First-principles data

1. MnFe2Ni2 in R-3m, (0001) surface, 12.0 Å film: MEAM (force field) surface energy 2.22 J/m²
2. TaNi5 in C2/m, monoclinic, (100) slab, t_film = 3.8 Å: EAM (force field) surface energy 2.04 J/m²
3. ScHfZn2 in Fm-3m, cubic, (110) slab, t_film = 9.3 Å: PBEsol surface energy 1.68 J/m²
4. Cu2SiSe3 in Imm2, (100) surface, 11.7 Å film: PBEsol surface energy 0.23 J/m²
5. Ta5Pd in P4/mmm, tetragonal, (110) slab, t_film = 9.3 Å: PBEsol surface energy 2.57 J/m²
6. AuAg in P-6m2, hexagonal, (11-20) slab, t_film = 5.7 Å: PET-MAD-S 1.6 (machine-learned potential) surface energy 1.02 J/m²
7. Zn5S4Te in I-4, tetragonal, (100) slab, t_film = 4.3 Å: HISS (remark: doubtful: it includes the strain energy of another functional's geometry) surface energy 0.75 J/m²
8. AgBi2S3Cl in P21/m, monoclinic, (010) slab, t_film = 4.0 Å: LAK (remark: doubtful: it includes the strain energy of another functional's geometry) surface energy 0.21 J/m²
9. Sc4PtAu2Zn in R-3m, rhombohedral, (11-20) slab, t_film = 9.4 Å: PET-OMat-S (machine-learned potential) surface energy 1.07 J/m²
10. Ca3Ir2B in C2/c, monoclinic, (110) slab, t_film = 12.2 Å: r2SCAN+SOC (remark: doubtful: it includes the strain energy of another functional's geometry) surface energy 1.00 J/m²
11. VNiGe in P21/m, (100) surface, 10.9 Å film: PET-OMat-S (machine-learned potential) surface energy 1.62 J/m²
12. IrCo in P-3m1, trigonal, (10-10) slab, t_film = 4.6 Å: PBEsol surface energy 2.66 J/m²